Within r²SCAN, an O atom (bonded to 1 In, 1 Ga and 2 Zn; 3.75 Å from the defect) at an O vacancy (charge 0; the missing O was bonded to 2 In and 1 Zn; nearest metals In at 1.7 Å, In at 1.9 Å, Zn at 2.0 Å, Zn at 2.9 Å and Ga at 3.6 Å) in a-In–Ga–Zn–O with cation ratio In:Ga:Zn = 2:1:2 (remark: not checked against measurements; a learned potential made the glass; with the core hole its sign may differ) is found to have a ΔE<sub>B</sub>(O 1s, initial state) with respect to the pristine-film O average of 0.30 eV and an initial-state ΔBE(O 1s) vs. the same atom without the defect of 0.00 eV.

An O atom (bonded to 4 In; 2.99 Å from the defect) at an O vacancy holding one H (charge -1; as H on metal; the missing O was bonded to 2 In and 2 Zn; nearest metals Zn at 2.0 Å, In at 2.0 Å, Zn at 2.2 Å, In at 2.4 Å and Zn at 3.1 Å) in amorphous In-Ga-Zn oxide (In:Ga:Zn = 5:1:6) was studied in r²SCAN (remark: not checked against measurements; a learned potential made the glass; it may ionize in a larger cell; metals trap two of the electrons, and in HSE06 such forms are almost never as stable as charge +1; without the cell's charged background, about 0.2 eV higher per unit of positive charge; with the core hole its sign may differ), where its ΔE<sub>B</sub>(O 1s, initial state) with respect to the pristine-film O average equals 0.13 eV and its initial-state ΔBE(O 1s) vs. the same atom without the defect equals -0.03 eV.

Within r²SCAN, an O atom (bonded to 1 Ga and 2 Zn; 3.31 Å from the defect) at an O vacancy holding one H (charge +1; as H on metal; the missing O was bonded to 2 In, 1 Ga and 1 Zn; nearest metals In at 2.0 Å, In at 2.1 Å, Ga at 2.7 Å, Zn at 2.9 Å and Zn at 3.0 Å) in amorphous In-Ga-Zn oxide (In:Ga:Zn = 3:2:1) (remark: not checked against measurements; a learned potential made the glass; without the cell's charged background, about 0.2 eV higher per unit of positive charge; with the core hole its sign may differ) is found to have a ΔE<sub>B</sub>(O 1s, initial state) with respect to the pristine-film O average of -0.41 eV and an initial-state ΔBE(O 1s) vs. the same atom without the defect of 0.01 eV.

Within r²SCAN, an O atom (bonded to 2 In, 1 Ga and 1 Zn; 3.98 Å from the defect) at interstitial H (charge -1; as H on metal; nearest metals Zn at 1.9 Å, In at 1.9 Å, Zn at 2.2 Å, Zn at 2.5 Å and Zn at 3.2 Å) in a-In–Ga–Zn–O with cation ratio In:Ga:Zn = 1:1:4 (remark: not checked against measurements; a learned potential made the glass; usually not the lowest form at this charge; includes a lasting rearrangement of the glass; without the cell's charged background, about 0.2 eV higher per unit of positive charge; with the core hole its sign may differ) is found to have a ΔE<sub>B</sub>(O 1s, initial state) with respect to the pristine-film O average of -0.07 eV and an initial-state ΔBE(O 1s) vs. the same atom without the defect of -0.08 eV.

Within r²SCAN, an O atom (bonded to 1 In, 1 Ga and 2 Zn; 3.01 Å from the defect) at interstitial H (charge +1; as a hydroxyl; nearest metals In at 2.4 Å, Zn at 2.4 Å, Zn at 2.5 Å, Zn at 2.6 Å and Zn at 2.7 Å) in a-In–Ga–Zn–O with cation ratio In:Ga:Zn = 2:1:3 (remark: not checked against measurements; a learned potential made the glass; without the cell's charged background, about 0.2 eV higher per unit of positive charge; with the core hole its sign may differ) is found to have a ΔE<sub>B</sub>(O 1s, initial state) with respect to the pristine-film O average of 0.56 eV and an initial-state ΔBE(O 1s) vs. the same atom without the defect of 0.11 eV.

An O atom (bonded to 2 In and 2 Zn; 3.93 Å from the defect) at interstitial H (charge +1; as a hydroxyl; nearest metals Zn at 2.4 Å, Zn at 2.4 Å, Zn at 2.6 Å, In at 2.6 Å and In at 2.9 Å) in amorphous In-Zn oxide (In:Zn = 1:3) was studied in r²SCAN (remark: not checked against measurements; a learned potential made the glass; without the cell's charged background, about 0.2 eV higher per unit of positive charge; with the core hole its sign may differ), where its ΔE<sub>B</sub>(O 1s, initial state) with respect to the pristine-film O average equals 0.39 eV and its initial-state ΔBE(O 1s) vs. the same atom without the defect equals 0.14 eV.

An O atom (of a hydroxyl; neighbours Zn at 1.96 Å (which has 4 O), Zn at 2.04 Å (4 O), Zn at 2.12 Å (4 O); H at 0.979 Å; 0.98 Å from the defect) at interstitial H (charge +1; as a hydroxyl; nearest metals Zn at 2.4 Å, Zn at 2.4 Å, Zn at 2.6 Å, Ga at 2.7 Å and Zn at 2.7 Å) in amorphous Ga-Zn-O with Ga:Zn = 1:1 was studied in r²SCAN (remark: not checked against measurements; a learned potential made the glass; includes a lasting rearrangement of the glass; without the cell's charged background, about 0.2 eV higher per unit of positive charge; with the core hole its sign may differ), where its ΔE<sub>B</sub>(O 1s, initial state) with respect to the pristine-film O average equals 0.90 eV and its initial-state ΔBE(O 1s) vs. the same atom without the defect equals 0.58 eV.

Within r²SCAN, an O atom (bonded to 1 In and 2 Ga; 2.52 Å from the defect) at interstitial H (charge -1; as H on metal; nearest metals Zn at 1.8 Å, In at 2.0 Å, Zn at 2.6 Å, Ga at 2.8 Å and Ga at 2.9 Å) in a-In–Ga–Zn–O with cation ratio In:Ga:Zn = 1:3:2 (remark: not checked against measurements; a learned potential made the glass; usually not the lowest form at this charge; without the cell's charged background, about 0.2 eV higher per unit of positive charge; with the core hole its sign may differ) is found to have a ΔE<sub>B</sub>(O 1s, initial state) with respect to the pristine-film O average of -0.06 eV and an initial-state ΔBE(O 1s) vs. the same atom without the defect of -0.26 eV.

Within r²SCAN, an O atom (bonded to 1 Ga and 2 Zn; 3.72 Å from the defect) at an O vacancy with one H 3.2 Å away (charge -1; as H on metal; the missing O was bonded to 3 In and 1 Ga; the metals nearest to the vacant site are Zn at 1.4 Å, In at 1.8 Å, In at 2.3 Å, Ga at 3.0 Å and Ga at 3.5 Å) in underdense amorphous InGaZnO<sub>4</sub> of density 5.53 g/cm³ (remark: not checked against measurements; a learned potential made the glass; metals trap two of the electrons, and in HSE06 such forms are almost never as stable as charge +1; includes a lasting rearrangement of the glass; without the cell's charged background, about 0.2 eV higher per unit of positive charge; with the core hole its sign may differ) is found to have a ΔE<sub>B</sub>(O 1s, initial state) with respect to the pristine-film O average of -0.24 eV and an initial-state ΔBE(O 1s) vs. the same atom without the defect of -0.18 eV.

An O atom (bonded to 2 Ga; 2.08 Å from the defect) at interstitial H (charge -1; as a hydroxyl; nearest metals Ga at 2.5 Å, In at 2.7 Å, Ga at 3.1 Å, In at 3.2 Å and Ga at 3.2 Å) in amorphous In-Ga-O with In:Ga = 1:2 was studied in r²SCAN (remark: not checked against measurements; a learned potential made the glass; the structure isn't a minimum in HSE06; metals trap two of the electrons, and in HSE06 such forms are almost never as stable as charge +1; includes a lasting rearrangement of the glass; without the cell's charged background, about 0.2 eV higher per unit of positive charge; with the core hole its sign may differ), where its ΔE<sub>B</sub>(O 1s, initial state) with respect to the pristine-film O average equals -0.64 eV and its initial-state ΔBE(O 1s) vs. the same atom without the defect equals 0.33 eV.

Within r²SCAN, an O atom (bonded to 4 Zn; to 1 Ga and 2 Zn without the defect; 3.64 Å from the defect) at interstitial H (charge -1; as a hydroxyl; nearest metals Ga at 2.4 Å, Ga at 2.5 Å, Zn at 2.8 Å, Ga at 2.8 Å and Zn at 3.3 Å) in amorphous Ga-Zn-O with Ga:Zn = 1:2 (remark: not checked against measurements; a learned potential made the glass; it may ionize in a larger cell; metals trap two of the electrons, and in HSE06 such forms are almost never as stable as charge +1; includes a lasting rearrangement of the glass; without the cell's charged background, about 0.2 eV higher per unit of positive charge; with the core hole its sign may differ) is found to have a ΔE<sub>B</sub>(O 1s, initial state) with respect to the pristine-film O average of -0.44 eV and an initial-state ΔBE(O 1s) vs. the same atom without the defect of 0.42 eV.

Within r²SCAN, an O atom (bonded to 3 In and 1 Zn; 2.95 Å from the defect) at interstitial H (charge -1; as H on metal; nearest metals Zn at 1.6 Å, In at 2.0 Å, In at 2.7 Å, Zn at 2.7 Å and Zn at 2.8 Å) in amorphous In-Zn-O with In:Zn = 1:1 (remark: not checked against measurements; a learned potential made the glass; usually not the lowest form at this charge; includes a lasting rearrangement of the glass; without the cell's charged background, about 0.2 eV higher per unit of positive charge; with the core hole its sign may differ) is found to have a ΔE<sub>B</sub>(O 1s, initial state) with respect to the pristine-film O average of 0.18 eV and an initial-state ΔBE(O 1s) vs. the same atom without the defect of 0.11 eV.